First-principles data

The reaction hexyne → C6H9* + H* (by C-H scission; hexyne = 3-hexyne) on bare Ru(0001) surface (1.01 nm² cell, gas at 10 Pa) was studied in transition-state theory on rev-vdW-DF2//r2SCAN+rVV10 (remark: this method missed its lab check on sticking probabilities; assumes that the H is carried off), where its log10 of the net rate per site in s⁻¹, ignoring competing reactions (150 °C) equals 4.5, its log10 of the net rate per site in s⁻¹, ignoring competing reactions (250 °C) equals 4.4, its log10 of the net rate per site in s⁻¹, ignoring competing reactions (350 °C) equals 4.4 and its log10 of the net rate per site in s⁻¹, ignoring competing reactions (450 °C) equals 4.3. Within transition-state theory on rev-vdW-DF2//r2SCAN+rVV10, the reaction Hf(NEtMe)4 → Hf(NEtMe)3* + NEtMe* (Hf(NEtMe)4 = tetrakis(ethylmethylamido)hafnium) at a full inhibitor layer of butanal (bound by butanal → C4H7O* + ½ H2; 4.0 per nm²), less one molecule per cell, on bare W(110) surface (1.48 nm² cell, gas at 10 Pa) (remark: not checked against measurements; from a constrained structure, not a true saddle; the final products' energy is unknown; with estimated vibrations) is found to have a log10 of the net rate per site in s⁻¹, ignoring competing reactions (150 °C) of -40.0, a log10 of the net rate per site in s⁻¹, ignoring competing reactions (250 °C) of -33.7 and a log10 of the net rate per site in s⁻¹, ignoring competing reactions (350 °C) of -29.4. Within transition-state theory on r2SCAN+rVV10, the reaction BuPO3H2 → O2P(OH)Bu* + H* (by O-H scission, with the H going to the surface's N; BuPO3H2 = butylphosphonic acid) on bare cubic TaN(100), distorted (1.54 nm² cell, gas at 10 Pa) (remark: this method missed its lab check on sticking probabilities; a structure isn't fully relaxed; an upper limit; no saddle was found; the adsorbed molecule has all but reacted; the ideal slab's distortion is peculiar to this cell) is found to have a log10 of the net rate per site in s⁻¹, ignoring competing reactions (150 °C) of 4.3, a log10 of the net rate per site in s⁻¹, ignoring competing reactions (250 °C) of 4.3, a log10 of the net rate per site in s⁻¹, ignoring competing reactions (350 °C) of 4.3 and a log10 of the net rate per site in s⁻¹, ignoring competing reactions (450 °C) of 4.2. Within transition-state theory on r2SCAN+rVV10, the reaction Hf(NMe2)4 → Hf(NMe2)3* + NMe2* (Hf(NMe2)4 = tetrakis(dimethylamido)hafnium) at a full inhibitor layer of acetic acid (bound by AcOH + OH* → C2H3O2* + H2O; 4.1 per nm²), less one molecule per cell, on amorphous MoO3 with 4.1 OH per nm² (a model of molybdenum's native oxide) (1.46 nm² cell, gas at 10 Pa) (remark: not checked against measurements; a structure isn't fully relaxed; from a constrained structure, not a true saddle; its electronic state is in doubt; one patch of a glass that a learned potential made; other bonds change too; the product can fall back, so it assumes a further step that takes 1 s; the reference layer relaxed to a lower form; with estimated vibrations) is found to have a log10 of the net rate per site in s⁻¹, ignoring competing reactions (150 °C) of 0.7, a log10 of the net rate per site in s⁻¹, ignoring competing reactions (250 °C) of 0.5 and a log10 of the net rate per site in s⁻¹, ignoring competing reactions (350 °C) of -1.8. The reaction Hthd → C11H19O2* + H* (by C-H scission; Hthd = 2,2,6,6-tetramethyl-3,5-heptanedione (enol)) on bare Mo(110) surface (1.54 nm² cell, gas at 10 Pa) was studied in transition-state theory on optB88-vdW//r2SCAN+rVV10 (remark: r2SCAN+rVV10 missed its lab check on sticking probabilities; assumes that the H is carried off; with estimated vibrations), where its log10 of the net rate per site in s⁻¹, ignoring competing reactions (150 °C) equals 4.3, its log10 of the net rate per site in s⁻¹, ignoring competing reactions (250 °C) equals 4.2, its log10 of the net rate per site in s⁻¹, ignoring competing reactions (350 °C) equals 4.2 and its log10 of the net rate per site in s⁻¹, ignoring competing reactions (450 °C) equals 4.2. Within transition-state theory on rev-vdW-DF2//r2SCAN+rVV10, the reaction O-[C6H15Si]* + HfCp(NMe2)3 → O-Hf(C5H5)(NMe2)2* + [C6H15Si]NMe2 (HfCp(NMe2)3 = (cyclopentadienyl)tris(dimethylamido)hafnium) at a full inhibitor layer of butyl(dimethylamino)dimethylsilane (bound by SiMe2(nBu)(NMe2) + H* → SiC6H15* + C2H7N; 2.1 per nm²), less one molecule per cell, on amorphous SiO₂ with 4.1 OH/nm² (1.45 nm² cell, gas at 10 Pa) (remark: not checked against measurements; from a constrained structure, not a true saddle; one patch of a glass that a learned potential made; the separated products may be too high; the slab has a lower form; with estimated vibrations) is found to have a log10 of the net rate per site in s⁻¹, ignoring competing reactions (150 °C) of -16.2, a log10 of the net rate per site in s⁻¹, ignoring competing reactions (250 °C) of -13.8 and a log10 of the net rate per site in s⁻¹, ignoring competing reactions (350 °C) of -12.1. Within transition-state theory on r2SCAN+rVV10, the reaction O-H* + MoOF4 → O-MoOF3* + HF on amorphous HfO₂ with 6.7 OH/nm² (1.19 nm² cell, gas at 10 Pa) (remark: this method missed its lab check on sticking probabilities; includes a rearrangement of the surface; one patch of a glass that a learned potential made; the adsorbed molecule has a nearly broken bond; the products lie above the transition state; the saddle covers only part of the step) is found to have a log10 of the net rate per site in s⁻¹, ignoring competing reactions (150 °C) of -2.0, a log10 of the net rate per site in s⁻¹, ignoring competing reactions (250 °C) of 1.7, a log10 of the net rate per site in s⁻¹, ignoring competing reactions (350 °C) of 3.9 and a log10 of the net rate per site in s⁻¹, ignoring competing reactions (450 °C) of 4.1. The reaction N-H* + HfCl4 → N-HfCl3* + HCl on β-Si₃N₄(0001) surface terminated with 6.0 Si-H and 6.0 NH groups per nm² (1.50 nm² cell, gas at 10 Pa) was studied in transition-state theory on rev-vdW-DF2//r2SCAN+rVV10 (remark: this method missed its lab check on sticking probabilities; a lower path may exist; with estimated vibrations), where its log10 of the net rate per site in s⁻¹, ignoring competing reactions (150 °C) equals -20.7, its log10 of the net rate per site in s⁻¹, ignoring competing reactions (250 °C) equals -16.9, its log10 of the net rate per site in s⁻¹, ignoring competing reactions (350 °C) equals -14.4 and its log10 of the net rate per site in s⁻¹, ignoring competing reactions (450 °C) equals -12.5. Within transition-state theory on r2SCAN+rVV10, the reaction MoCl5 → MoCl4* + Cl* at a full inhibitor layer of 1-octanethiol (bound by OctSH + OH* → C8H17S* + H2O; 4.5 per nm²) on amorphous Al₂O₃ with 7.2 OH/nm² (1.11 nm² cell, gas at 10 Pa) (remark: not checked against measurements; from a constrained structure, not a true saddle; one patch of a glass that a learned potential made; the final products' energy is unknown; the slab has a lower form; with estimated vibrations) is found to have a log10 of the net rate per site in s⁻¹, ignoring competing reactions (250 °C) of -25.8, a log10 of the net rate per site in s⁻¹, ignoring competing reactions (400 °C) of -20.6 and a log10 of the net rate per site in s⁻¹, ignoring competing reactions (550 °C) of -17.3. Within transition-state theory on optB88-vdW//r2SCAN+rVV10, the reaction N-H* + HfCpCl3 → N-HfCl3* + CpH (HfCpCl3 = trichloro(cyclopentadienyl)hafnium) on AlN(0001) with every outermost Al atom capped, 75% by NH₂ and 25% by NH₃ (1.00 nm² cell, gas at 10 Pa) (remark: r2SCAN+rVV10 missed its lab check on sticking probabilities; the polar slab has an unscreened field; the saddle may be that of another motion; with estimated vibrations) is found to have a log10 of the net rate per site in s⁻¹, ignoring competing reactions (150 °C) of -12.8, a log10 of the net rate per site in s⁻¹, ignoring competing reactions (250 °C) of -11.0, a log10 of the net rate per site in s⁻¹, ignoring competing reactions (350 °C) of -9.7 and a log10 of the net rate per site in s⁻¹, ignoring competing reactions (450 °C) of -8.8. Within transition-state theory on rev-vdW-DF2//r2SCAN+rVV10, the reaction [C5H4N]* + Ru(tmm)(CO)3 → [C5H4N]Ru(tmm)(CO)2* + CO (Ru(tmm)(CO)3 = tricarbonyl(trimethylenemethane)ruthenium) at a full inhibitor layer of pyridine (bound by pyridine → C5H4N* + H*; 3.8 per nm²) on bare TiSi₂ (C54) (001) (1.57 nm² cell, gas at 10 Pa) (remark: not checked against measurements; from a constrained structure, not a true saddle; the final products' energy is unknown; the slab has a lower form; with estimated vibrations) is found to have a log10 of the net rate per site in s⁻¹, ignoring competing reactions (150 °C) of -45.4, a log10 of the net rate per site in s⁻¹, ignoring competing reactions (250 °C) of -37.1 and a log10 of the net rate per site in s⁻¹, ignoring competing reactions (350 °C) of -31.5. The reaction RuO4 → RuO3* + O* at a full inhibitor layer of trimethoxy(phenyl)silane (bound by SiPh(OMe)3 → SiC8H11O2* + CH3O*; 1.1 per nm²), less one molecule per cell, on clean TiN (100) facet (1.78 nm² cell, gas at 10 Pa) was studied in transition-state theory on rev-vdW-DF2//r2SCAN+rVV10 (remark: not checked against measurements; an unconfirmed saddle; other bonds change too; with estimated vibrations), where its log10 of the net rate per site in s⁻¹, ignoring competing reactions (150 °C) equals 4.3, its log10 of the net rate per site in s⁻¹, ignoring competing reactions (250 °C) equals 4.3 and its log10 of the net rate per site in s⁻¹, ignoring competing reactions (350 °C) equals 4.2. Within transition-state theory on r2SCAN+rVV10, the reaction [C2H3O2]* + Ru(tmm)(CO)3 → [C2H3O2]Ru(tmm)(CO)2* + CO (Ru(tmm)(CO)3 = tricarbonyl(trimethylenemethane)ruthenium) at a full inhibitor layer of acetic acid (bound by AcOH + OH* → C2H3O2* + H2O; 3.9 per nm²), less one molecule per cell, on amorphous Ta₂O₅ with 4.7 OH/nm² (1.27 nm² cell, gas at 10 Pa) (remark: not checked against measurements; from a constrained structure, not a true saddle; one patch of a glass that a learned potential made; the slab has a lower form; with estimated vibrations) is found to have a log10 of the net rate per site in s⁻¹, ignoring competing reactions (150 °C) of -10.3, a log10 of the net rate per site in s⁻¹, ignoring competing reactions (250 °C) of -8.5 and a log10 of the net rate per site in s⁻¹, ignoring competing reactions (350 °C) of -7.3. The reaction H2 → H* + H* on bare Rh(111) (0.99 nm² cell, gas at 10 Pa) was studied in transition-state theory on rev-vdW-DF2//r2SCAN+rVV10 (remark: r2SCAN+rVV10 missed its lab check on barriers; assumes that the H is carried off; its electronic state is in doubt; no saddle was found; r2SCAN+rVV10's magnetism here may be an artefact; the adsorbed molecule has a nearly broken bond), where its log10 of the net rate per site in s⁻¹, ignoring competing reactions (150 °C) equals 5.3, its log10 of the net rate per site in s⁻¹, ignoring competing reactions (250 °C) equals 5.2, its log10 of the net rate per site in s⁻¹, ignoring competing reactions (350 °C) equals 5.2 and its log10 of the net rate per site in s⁻¹, ignoring competing reactions (450 °C) equals 5.1. The reaction Ru(EtCp)2 → C14H17Ru* + H* (by C-H scission; Ru(EtCp)2 = bis(ethylcyclopentadienyl)ruthenium) at a full inhibitor layer of butanethiol (bound by BuSH → C4H9S* + ½ H2; 6.1 per nm²), less one molecule per cell, on bare Co(0001) surface (1.47 nm² cell, gas at 10 Pa) was studied in transition-state theory on optB88-vdW//r2SCAN+rVV10 (remark: not checked against measurements; an unconfirmed saddle; assumes that the H is carried off; with estimated vibrations), where its log10 of the net rate per site in s⁻¹, ignoring competing reactions (150 °C) equals -10.3, its log10 of the net rate per site in s⁻¹, ignoring competing reactions (250 °C) equals -8.6 and its log10 of the net rate per site in s⁻¹, ignoring competing reactions (350 °C) equals -7.4. Within transition-state theory on rev-vdW-DF2//r2SCAN+rVV10, the reaction Ru(EtCp)2 → C14H17Ru* + H* (by C-H scission; Ru(EtCp)2 = bis(ethylcyclopentadienyl)ruthenium) at a full inhibitor layer of 3-hexyne (bound by hexyne → C6H9* + ½ H2; 2.7 per nm²), less one molecule per cell, on bare Cu(111) surface (1.48 nm² cell, gas at 10 Pa) (remark: not checked against measurements; assumes that the H is carried off; the inhibitors move aside, over an unknown barrier; with estimated vibrations) is found to have a log10 of the net rate per site in s⁻¹, ignoring competing reactions (150 °C) of -9.6, a log10 of the net rate per site in s⁻¹, ignoring competing reactions (250 °C) of -7.9 and a log10 of the net rate per site in s⁻¹, ignoring competing reactions (350 °C) of -6.7.